formula  symmetry  case  theory  remark  surface energy γ [J/m²]  experiment
In  I4/mmm  (100) surface, 11.5 Å film  LDA  -  0.63  In (I4/mmm): mean surface energy 0.63 J/m² (generally measured just below the melting point)
hexagonal WCu5  P6_322  (10-10) face, film thickness 11.6 Å  SCAN  doubtful: it includes the strain energy of another functional's geometry  2.32  -
orthorhombic FeNiB2  Pmn2_1  (100) face, film thickness 7.7 Å  MACE-MPA-0 (machine-learned potential)  -  2.50  -
orthorhombic ordered TiGa0.5Al0.5  Pmmm  (110) face, film thickness 11.6 Å  PET-OMAD-S (machine-learned potential)  -  1.75  -
monoclinic Nb2Mo3  C2/m  (100) face, film thickness 19.4 Å  SevenNet-0 (machine-learned potential)  -  2.86  -
orthorhombic TiNiSi2  Pmn2_1  (100) face, film thickness 7.6 Å  LDA  doubtful: it includes the strain energy of another functional's geometry  1.75  -
hexagonal Na3Bi  P6_3/mmc  (0001) face, film thickness 4.8 Å  PBEsol  -  0.28  -
InGaSbAs  R3m  (11-20) surface, 10.8 Å film  vdW-DF2  doubtful: it includes the strain energy of another functional's geometry  0.42  -
orthorhombic W2Co2BP  Pmn2_1  (010) face, film thickness 11.7 Å  PW91  doubtful: it includes the strain energy of another functional's geometry  2.51  -
chalcopyrite CuAlSe2  -  (110) face, film thickness 7.9 Å  PBE+D3(BJ)  doubtful: it includes the strain energy of another functional's geometry  0.62  -
monoclinic Na2CoGaO4  C2/m  (010) face, film thickness 4.4 Å  PBEsol  -  1.50  -
tetragonal RuNiSi4  P4/mmm  (101) face, film thickness 9.6 Å  PBE  -  1.17  -
rhombohedral Zr2Ta3  R-3m  (0001) face, film thickness 4.9 Å  SevenNet-0 (machine-learned potential)  -  1.72  -
thenardite (Na2SO4)  Fddd  (001) surface, 6.2 Å film  LDA  doubtful: it includes the strain energy of another functional's geometry  0.49  -
hexagonal ordered Sc0.5Al0.5N  P-6m2  (11-20) face, film thickness 3.5 Å  PBE  doubtful: it includes the strain energy of another functional's geometry  1.32  -
monoclinic ordered W0.5Mo0.5Si2  C2/m  (100) face, film thickness 15.6 Å  optB88-vdW  doubtful: it includes the strain energy of another functional's geometry  2.41  -
orthorhombic W3Ge2Si4  Fmm2  (010) face, film thickness 20.6 Å  PET-OMat-S (machine-learned potential)  -  1.60  -
hexagonal BaCu  P6_3/mmc  (10-10) face, film thickness 3.9 Å  r²SCAN  -  0.63  -
hexagonal ordered NiSe0.5S0.5  P-6m2  (11-20) face, film thickness 7.1 Å  RPBE  doubtful: it includes the strain energy of another functional's geometry  0.11  -
trigonal AlBN2  P3m1  (11-20) face, film thickness 7.1 Å  PBEsol  -  1.14  -
tetragonal ordered Mg0.5Zn0.5O  P4/mmm  (110) face, film thickness 8.5 Å  PBE  doubtful: it includes the strain energy of another functional's geometry  0.64  -
rhombohedral Sc2Ni2SnTe  R3m  (11-20) face, film thickness 4.3 Å  PBEsol  -  1.39  -
Y2O3  R-3c  (0001) surface, 7.6 Å film  PW91  doubtful: it includes the strain energy of another functional's geometry  1.34  Y2O3 (cubic, Ia-3): mean surface energy 1.66 J/m² (surface enthalpy)
orthorhombic ordered W0.5Mo0.5N  Imm2  (100) face, film thickness 5.7 Å  SevenNet-l3i5 (machine-learned potential)  -  1.67  -
NaScSi2O6 pyroxene  -  (001) face, film thickness 5.1 Å  LDA  doubtful: it includes the strain energy of another functional's geometry  1.60  -
orthorhombic PtGe  -  (100) face, film thickness 11.5 Å  SevenNet-l3i5 (machine-learned potential)  -  1.07  -
W2Mo  P-3m1  (10-10) surface, 3.8 Å film  PBE  doubtful: it includes the strain energy of another functional's geometry  3.50  -
CuAgBr2  R3m  (11-20) surface, 8.1 Å film  RPBE  doubtful: it includes the strain energy of another functional's geometry  -0.05  -
tetragonal GeO2  -  (110) face, film thickness 9.5 Å  SevenNet-l3i5+D3(BJ) (machine-learned potential)  -  1.30  -
β-Si3N4  P6_3/m  (0001) face, film thickness 7.3 Å  PW91  doubtful: it includes the strain energy of another functional's geometry  2.74  Si3N4 (phase not stated): mean surface energy 1.8 J/m² (clean powder)
monoclinic BiSb3SeTe5  Cm  (010) face, film thickness 4.3 Å  PBE+D4  doubtful: it includes the strain energy of another functional's geometry  0.41  -
chalcopyrite MgSiN2  I-42d  (110) surface, 8.2 Å film  MACE-MPA-0 (machine-learned potential)  -  2.26  -